Compound & Symmetry & Case & Theory & Remark & Result \\
\hline
product adduct in the gas-phase ligand-exchange reaction of RhCl(PF3)2 with SiH(CH3)3 to give RhH(PF3)2 and SiCl(CH3)3 & - & spin-zero state & PW6B95-D3(BJ)//ωB97X-D3(BJ) & not checked against measurements & H − H(separated reactants) at 298 K -103.8 kJ/mol \\
non-crystalline GeSe2 & - & one HCl molecule, bottleneck of one cell, d(center–nearest atom) = 1.69 Å in the unperturbed host, guest–host d_min = 2.20 Å for H···Se & rev-vdW-DF2 on r2SCAN+rVV10 geometries & not checked against measurements; a learned potential made the glass; the gas only turns or shifts at the saddle; the barrier is only a lower bound for its path; a lower path may be missing; counted from a lower form of the glass; the top is approximate, as no saddle converged & activation energy for diffusion, from the most stable site to the top of the easiest path through the glass 1.10 eV \\
excess Pt atom in non-crystalline HfO2 & - & defect charge +3, EF at mid-gap, mean over cells (lowest-energy site in each) & r2SCAN+rVV10 on r2SCAN geometries & not checked against measurements; a learned potential made the glass & solution energy referenced to bulk Pt 4.41 eV; solution energy referenced to the isolated Pt atom -1.70 eV \\
V_O near the SiO2/Al0.25Ga0.75N interface on the polar faces of Al0.25Ga0.75N & - & 4.4 Å into the amorphous SiO2 from interface 1, the metal face, (0001), of Al0.25Ga0.75N against SiO2, at a site bonded to 2 Si, Fermi level at the VBM of Al0.25Ga0.75N, against O2 molecules & HISS & one site in one model; not checked against measurements & formation energy (q = 0) 5.71 eV \\
initially bare hexagonal La2O3(0001), after replacing 7.5 O per nm² by 2 Cl each & - & 1.20 nm² cell & r2SCAN+rVV10 & a rebuilt layer, which a real surface needn't reach & average Bader charge of added Cl bonded to 4 La, at least one of which lies more than 0.6 Å above it -0.77 e; average bond distance r(Cl–La) for added Cl located more than 0.6 Å below the topmost of its 4 bonded La 3.091 Å \\
luzonite Ga3AlAs4 & P-43m, #215 & Nb_Al, alloy with ordered site occupancies & HSE06 & - & emission linewidth at 300 K for electron capture by the +1 charge state 0.19 eV \\
ZrCp(NMe2)3 adsorbed on bare Al(111) & - & coverage 0.91 per nm², intact & rev-vdW-DF2 & partly dissociated, with a bond stretched by over 18% & minimum N-Al distance between adsorbate N and surface Al 1.98 Å \\
β-phase Si3N4(0001) at coverages of 6.0 NH2 nm⁻² and 6.0 NH nm⁻² & - & reaction N-Al(NH2)(OiPr)* + NH3 → N-Al(NH2)2* + iPrOH (co-reactant's ligand exchange; following N-H* + AlMe2(OiPr) → N-AlMe(OiPr)* + CH4 and then N-AlMe(OiPr)* + NH3 → N-Al(NH2)(OiPr)* + CH4; the grafted Al is bonded to one N and two NH2 of the surface), 1.50 nm² supercell & rev-vdW-DF2//r2SCAN+rVV10 & r2SCAN+rVV10 missed its lab check on barriers; other bonds change too & Ea (from the adsorbed state) 1.56 eV \\
dissociation of Mo((CH3)3CN)2* into Mo((CH3)3CN)* and (CH3)3CN* on Si-terminated Mo5Si3(110) & - & - & r2SCAN+rVV10//rev-vdW-DF2 & the same calculation in rev-vdW-DF2 missed its lab check; no saddle, as the path falls straight to the products; the top lies below the separated reactants or products & maximum energy along the proposed reaction path, relative to the adsorbed reactant -0.04 eV \\
carbon substituted for silicon near the interface of SiO2 with the (1-100) face of 4H-SiC & - & 1.3 Å into the 4H-SiC from interface 2, at a site bonded to 3 C + 1 O, Fermi level at the VBM of 4H-SiC, against graphite and Si & HISS & one site in one model; includes a wider rearrangement of the stack; its rebonding leaves an atom further out short of a bond; not checked against measurements & formation energy (q = +2) 5.78 eV \\
amorphous HfO2 with 6.7 OH groups/nm² & - & F atom (bonded to Cl; one of 2 alike) of intact adsorbed ClF3, coverage 0.84 × 10¹⁴ cm⁻² & r2SCAN ΔSCF on r2SCAN+rVV10 geometries & not checked against measurements; one small patch, and a learned potential made the glass; at best metastable, as a reacted form is lower; less sure, as electrons probably drifted into a level that the hole pulls down & EB(F 1s) minus mean EB of the 2 F bonded to Cl in gaseous ClF3 -5.00 eV; final-state component of the F 1s core-level shift (CLS) vs. F bonded to Cl in gas-phase ClF3, mean of 2 such atoms -2.40 eV \\
wurtzite GaN & P63mc & Ca on Ga's site next to Fe on Ga's site, charge +1, spin 5/2, about Cs symmetry, nucleus: Ga with 4 N at 1.92 to 1.97 Å, 5.29 Å from the atom with the most spin & PBEsol on HSE06 geometries & the ground state is unsure; not a gapped ground state in this method; the isotropic part lacks core polarization & A_iso(⁶⁹Ga) -10.7 MHz; axial hyperfine coupling constant b of ⁶⁹Ga (with A∥ = a + 2b) 0.59 MHz \\
amorphous In-Ga-O with In:Ga = 1:1 & - & O atom (bonded to 3 Ga; 3.09 Å from the defect) at an O vacancy holding one H (charge +1; as H on metal; the missing O was bonded to 3 Ga; nearest metals Ga at 1.7 Å, Ga at 2.0 Å, Ga at 2.3 Å, Ga at 3.3 Å and In at 3.5 Å) & r2SCAN & such values missed their lab check; a learned potential made the glass & ¹⁷O quadrupole coupling constant (C_Q) 5.03 MHz; ηQ 0.67 \\
HfZrO4 (hafnium zirconate) & P-1, #2 & Ag_i, alloy with ordered site occupancies & r2SCAN & - & net atomic charge of Ag from Bader analysis, defect charge state +3 1.07 e; net atomic charge of Ag from Bader analysis, defect charge state +2 0.82 e; net atomic charge of Ag from Bader analysis, defect charge state +1 0.53 e; net atomic charge of Ag from Bader analysis, defect charge state -1 -0.21 e \\
elemental silicon-I & - & C_i–Pt_Si, net spin moment: 1 μB for charge +1, 0 μB for charge 0, metastable defect configuration for charge +1 & HISS + one-dimensional multiphonon theory with HSE06 coupling & the same atoms are lower as another defect; the spin is unsure; from an extrapolated curve; such values missed their lab check badly, and real capture can be far faster & σp (direct multiphonon, 300 K, q = 0) 2.5e-14 cm² \\
decomposition of SiBrCl* into SiCl* and Br* over the Mo/Si-terminated (110) facet of MoSi2 in its tetragonal phase & - & - & harmonic transition-state theory on optB88-vdW//rev-vdW-DF2 & the same calculation in rev-vdW-DF2 missed its lab check on barriers & base-10 logarithm of the forward reaction rate constant in s⁻¹ at 200 °C 11.8; base-10 logarithm of the forward reaction rate constant in s⁻¹ at 300 °C 12.0; base-10 logarithm of the forward reaction rate constant in s⁻¹ at 400 °C 12.0; base-10 logarithm of the per-site reverse rate constant in s⁻¹ at 300 °C and unit coverages 8.4 \\
fivefold-coordinated site on the α-AlF3 (01-12) surface & - & ligand transfer F* + AlH(CH3)2 → H* + AlF(CH3)2, which hands H to a top Al atom (originally bonded to 5 F), 1.92 nm² surface cell & rev-vdW-DF2//r2SCAN+rVV10 & r2SCAN+rVV10 missed its lab check on barriers; a lower path may exist; the saddle may be that of another motion & intrinsic activation energy (relative to the adsorbed reactant) 2.05 eV; saddle-point energy relative to the separated reactants -0.22 eV; reverse barrier from the adsorbed products 1.70 eV; overall activation barrier including product desorption (maximum energy increase from any state to a subsequent one) 2.52 eV \\
first intermediate in the aqueous cleavage of the Si-O bond of Si(OH)2F-OSi(OH)3 (a cluster model of SiO2) by acid hydrolysis with H3O⁺ & - & 4 further explicit waters, etchant at 1 mol/L, associative path; at this point: adduct & B3LYP-D4/C-PCM & a structure keeps a stray imaginary mode & d(Si–O) for the bond to the leaving group 1.649 Å \\
amorphous In-Ga-Zn oxide (In:Ga:Zn = 1:2:1) & - & O atom (bonded to 1 In, 1 Ga and 1 Zn; 3.50 Å from the defect) at an O vacancy with one H 3.5 Å away (charge -1; as H on metal; the missing O was bonded to 1 In and 2 Ga; the metals nearest to the vacant site are In at 1.5 Å, Ga at 1.7 Å, In at 2.6 Å, Ga at 2.9 Å and Ga at 3.2 Å) & LAK on r2SCAN geometries & such values missed their lab check; a learned potential made the glass; metals trap two of the electrons, and in HSE06 such forms are almost never as stable as charge +1 & ¹⁷O quadrupole coupling constant (C_Q) 2.61 MHz \\
cluster of 6 Re atoms on the clean Ta termination of θ-TaN(0001) & - & unreacted with the surface & RPBE & the same calculation in r2SCAN+rVV10 missed its lab check; a larger cell may hold a lower, longer shape & energy of the heaped or upright form relative to the flat-lying form 1.27 eV \\
alpha-stannous oxide & P4/nmm, #129 & H_i–H_i, charge +2, C1 symmetry, local vibrational mode: the 3rd highest of 6, a bend or wag of H across its bond to O & r2SCAN & the structure may be metastable in r2SCAN & mode kinetic energy fraction on the defect H with the longer nearest-neighbor H–O distance 0.98; tilt of the mode eigenvector away from the c axis at the defect H lying further from its nearest O neighbour 88 degrees \\
(101) face of α-cristobalite (SiO2) bearing 4.9 single silanols (≡Si–OH) per square nanometre & - & reaction O-H* + [Cu(iPr-amd)]2 → O-Cu2(iPr-amd)* + HiPr-amd (first ligand exchange; iPr-amd = N,N'-diisopropylacetamidinato), 1.63 nm² supercell & r2SCAN+rVV10 & - & length of the new copper–oxygen bond in the reaction product 1.82 Å \\
tetragonal P42/nmc ZrO2 with Ga substituting 6.25% of the cation sites and charge-compensating vacancies on 1.56% of the O sites & - & epitaxial constraint: polar phase (111), biaxial strain -1%, orientation of lowest energy for this phase, 1 SQS, Zr30Ga2O63 & HSE06 on r2SCAN+rVV10 geometries & the same calculation in r2SCAN+rVV10 missed its lab check; the polar phase is strongly distorted & total energy relative to the ferroelectric orthorhombic (Pca2_1) film -3.8 meV per formula unit \\
ZnO (zinc(II) oxide) & P6_3mc, #186 & Cu_Zn at a c-type screw threading dislocation, [0001] Burgers vector, [0001] line, energetically preferred core among those found, defect–defect distance along the line 10.4 Å & HSE06 on r2SCAN geometries & not checked against measurements & lowest-formation-energy charge state in the dislocation core, EF at midgap 0.00 e; most stable charge state in the bulk with the Fermi level at mid-gap 0.00 e; charge transition level ε(+1/0) at the dislocation core, relative to the bulk VBM 0.95 eV; Fermi level above the bulk VBM at which the defect in the bulk changes between charge states +1 and 0 0.07 eV \\